Computed values

## Cs12HfSiTe2F16 (space group Cmmm, #65)
HSE06 results
computed least direct gap: 3.41 eV

## In7As5Te3 (space group P3m1)
HSE06 results
computed least direct gap: 0.92 eV
computed band gap with spin-orbit coupling: 0.74 eV

## Li3(CO3)(OH) (space group P21/c, #14)
HSE06+D3 results
computed least direct gap: 7.38 eV
density: 2.08 g/cm³
energy above competing phases: 19 meV/atom

## Hf2SnO5 (space group P21/c)
HSE06 results
computed least direct gap: 3.33 eV
computed band gap with spin-orbit coupling: 3.33 eV

## AgSbSiO5 (space group Pnna, #52)
HSE06 results
computed least direct gap: 3.61 eV
computed band gap with spin-orbit coupling: 3.55 eV

## Cd2InSbO6 (space group R3, #146)
HSE06 results
computed least direct gap: 2.68 eV

## ScHf4Ir2Cu3Sn5 (space group C2, #5)
HSE06 results
computed least direct gap: 0.62 eV
computed band gap with spin-orbit coupling: 0.22 eV

## scandium rhodium oxide Sc3RhO6 (space group R-3, #148)
HSE06 results
computed least direct gap: 3.85 eV
computed band gap with spin-orbit coupling: 3.84 eV

## strontium vanadium oxide Sr5V3O13 (space group P63/m, #176)
HSE06 results
computed least direct gap: 3.49 eV

## Ga2(CN2)3 (space group R-3c, #167)
HSE06 results
computed least direct gap: 3.10 eV
computed band gap with spin-orbit coupling: 3.07 eV
density: 3.40 g/cm³
energy above competing phases: 230 meV/atom

## SrCaBiTaO6 (space group R3, #146)
HSE06 results
computed least direct gap: 5.12 eV
computed band gap with spin-orbit coupling: 4.31 eV

## potassium bismuth iridium oxide KBiIrO6 (space group Imm2, #44)
HSE06 results
computed least direct gap: 1.48 eV

## cesium lanthanum cadmium telluride CsLaCdTe3 (space group Cmcm, #63)
HSE06 results
computed least direct gap: 2.44 eV
computed band gap with spin-orbit coupling: 2.16 eV

## wurtzite zinc sulphide
HSE06 results
computed least direct gap: 3.44 eV
lab value: band gap 3.91 eV (2H, 2 K, gap at Gamma)

## Ac2GaAlO6 (space group Fm-3m)
HSE06 results
computed least direct gap: 5.57 eV
computed band gap with spin-orbit coupling: 5.43 eV

## BaSrCuGaO3Se (space group P4/nmm, #129)
HSE06 results
computed least direct gap: 1.41 eV
computed band gap with spin-orbit coupling: 1.32 eV

## Mn3In3TiSbO12 (space group R3, #146)
r²SCAN+U results
computed least direct gap: 1.43 eV

## MgBeTe2 (space group I-42d)
HSE06 results
computed least direct gap: 2.89 eV

## aluminum oxide Al12O17 (space group P63/mmc, #194)
HSE06 results
computed least direct gap: 4.53 eV

## GeSi6C7 (space group P63)
HSE06 results
computed least direct gap: 3.67 eV
computed band gap with spin-orbit coupling: 3.20 eV

## magnesium orthovanadate (Mg3V2O8) (space group Cmce, #64)
HSE06 results
computed least direct gap: 5.11 eV
density: 3.51 g/cm³
energy above competing phases: -21 meV/atom
lab value: optical gap 3.85 eV (fundamental absorption boundary, optical absorption), density 3.473 g/cm³ (orthorhombic, calculated from X-ray cell)

## RbNaGe2O5 (space group Pna21, #33)
HSE06 results
computed least direct gap: 4.83 eV
density: 3.78 g/cm³
energy above competing phases: 3 meV/atom

## LiAs3O8 (space group C2/m, #12)
HSE06 results
computed least direct gap: 2.76 eV
computed band gap with spin-orbit coupling: 2.76 eV

## calcium hafnium titanium oxide Ca2HfTiO6 (space group P21/c, #14)
HSE06 results
computed least direct gap: 4.64 eV